Computed values

| Compound | Symmetry | System | Functional | Remark | Result |
|---|---|---|---|---|---|
| dissociation of adsorbed AlH(N(CH3)3) into adsorbed AlH and adsorbed N(CH3)3 on Al/Ir-terminated IrAl(110) | - | - | optB88-vdW//rev-vdW-DF2 | this method puts whole depositions too far uphill; a bond is so stretched that an adsorbate may be little more than its pieces | reaction energy with each species adsorbed separately 0.11 eV |
| Sc-doped monoclinic HfO2 (P21/c) with Sc on 6.25% of cation sites and charge-compensating vacancies on 1.56% of O sites | - | clamped to the polar phase's (001) plane at 0% biaxial strain, in its own lowest orientation, one quasi-random Hf30Sc2O63 cell | r2SCAN+rVV10 | - | CN_eff(Sc) 6.1; mean bond distance of Sc to its bonded neighbours 2.124 Å; CN_eff(Hf) 6.7; mean bond distance of Hf to its bonded neighbours 2.121 Å; CN_eff(O) 3.4; mean bond distance of O to its bonded neighbours 2.122 Å |
| amorphous 5:1:6 indium-gallium-zinc oxide | - | Zn atom (bonded to 4 O; 2.95 Å from the defect) at interstitial H (charge -1; as a hydroxyl; nearest metals Zn at 2.3 Å, Zn at 2.4 Å, Zn at 2.8 Å, Zn at 2.8 Å and In at 2.8 Å) | HSE06 on r2SCAN geometries | such values missed their lab check; a learned potential made the glass; it may ionize in a larger cell; metals trap two of the electrons, and in HSE06 such forms are almost never as stable as charge +1; includes a lasting rearrangement of the glass | nuclear quadrupole coupling constant C_Q of ⁶⁷Zn 26.1 MHz |
| polar orthorhombic (Pca21) HfO2 with La on 6.25% of the cation sites and compensating vacancies on 1.56% of the O sites | - | (111) film at -1% biaxial strain, one quasi-random Hf30La2O63 cell | r2SCAN+rVV10 | - | mean atomic charge of La from Bader analysis 2.13 e; mean atomic charge of Hf from Bader analysis 2.72 e; mean atomic charge of O from Bader analysis -1.36 e |
| Si(100)-(2×1), with one H on each dimer atom | - | C atom (in C11H21O2; bonded to 4 C; one of 2 alike) of reacted 2,2,6,6-tetramethyl-3,5-heptanedione (enol) (turned into C11H21O2 (with H from the slab, on Si)), coverage 0.42 per nm² | HSE06 ΔSCF on r2SCAN+rVV10 geometries | not checked against measurements; other products may be lower | core-level C 1s binding-energy shift (relative to C bonded to 4 C in gaseous Hthd, 1.53, 1.53, 1.54 and 1.54 Å from its heavy neighbours) -1.25 eV |
| non-crystalline InGaZnO4 carrying 6.9 OH per nm² of surface | - | Si atom (in Cl5Si2; bonded to 2 Cl and Si, and to O of the surface) of reacted Si2Cl6 (split into Cl5Si2 (on O) and Cl (on Ga)), coverage 0.86 per nm² | r2SCAN on r2SCAN+rVV10 geometries | one small patch, and a learned potential made the glass; the surface is metastable, as it has a lower form; other products may be lower | Bader effective charge of silicon in the ground state 2.35 e; Bader atomic charge q(Si) in the core-hole final state, hole charge counted 1.67 e; increase in the adsorbate's Bader electron population with the core hole (an overestimate of the charge transfer) 0.30 |
| gas-phase oxidative addition Ru(PhEt) + SiH4 → RuH(PhEt)(SiH3) | - | PhEt: ethylbenzene | PBE0-D3(BJ)//ωB97X-D3(BJ) (ωB97X-V for some structures) | the same calculation in ωB97M-V missed its lab check on transition metals' reaction enthalpies | enthalpy change of the reaction at 298 K -182.4 kJ mol⁻¹ |
| layer of N,N'-dimethylacetamidinate adsorbed on Ni(111) | - | 0.85 nm² cell, Me-amd: N,N'-dimethylacetamidinate | rev-vdW-DF2 | - | φ (coverage 1.2 nm⁻²) 3.67 eV; average QTAIM (Bader) charge per adsorbate at 1.2 nm⁻² -0.39 e; φ (coverage 2.4 nm⁻²) 2.91 eV; average QTAIM (Bader) charge per adsorbate at 2.4 nm⁻² -0.47 e; φ (coverage 3.5 nm⁻²) 2.78 eV; average QTAIM (Bader) charge per adsorbate at 3.5 nm⁻² -0.49 e |
| aqueous cleavage of the Si-O bond of SiF2-O in the ring SiF2O(SiH2O)3 (a cluster model of SiO2) by HF2⁻ | - | 3 further explicit waters, etchant at 1 mol/L, associative path | ωB97M-V/C-PCM//B3LYP-D4 | this method missed its lab check; the change with temperature is unreliable | log10 of the reaction rate per bond in 1/s from the Eyring equation at 80 °C with 1 M etchant 7.3 |
| the reactant complex of the gas-phase oxidative addition Ir(MeCp) + SiH2Cl2 → IrH(SiHCl2)(MeCp) | - | triplet | ωB97M-V//ωB97X-D3(BJ) | not checked against measurements; strong spin-orbit coupling is left out | ΔH_298 with respect to the isolated reactants -105.9 kJ mol⁻¹ |
| the gas-phase reaction BH2(OEt) → BH2(OH) + C2H4 | - | - | r2SCAN-D4//PBE0-D3(BJ) | not checked against measurements | enthalpy of activation at 298 K (one step) 240.1 kJ mol⁻¹ |
| quartz (SiO2) | P3221, no. 154 | F_i-P_Si associate, charge +1, C1 symmetry, atom: the defect's P, with 4 O as neighbours | r2SCAN meta-GGA | - | on-site force constant along the stiffest axis (all other atoms fixed) 72.0 eV/Å²; middle eigenvalue of the on-site force-constant matrix with all other atoms held fixed 65.8 eV/Å²; on-site force constant along the softest direction (all other atoms fixed) 62.4 eV/Å² |